Computed values

Compound	Case	Functional	Remark	Harmonic wavenumber (intensity-weighted mean) [cm-1]
hydroxylated α-cristobalite SiO2(101) (single silanols, 4.9 OH/nm²)	band of the antisymmetric N-C stretch of CH3 bonded to N (3 modes per cell) at the reacting site after the step Mg-O-H* + Hf(NMe2)4 → Mg-O-Hf(NMe2)3* + HNMe2 (earlier: MgCp2 binds at O-H and loses Cp as CpH, then H2O replaces the grafted group's Cp with OH, releasing CpH), 1.6 nm² cell	r2SCAN+rVV10	such values missed their lab check in r2SCAN+rVV10; the product may have lower forms	1164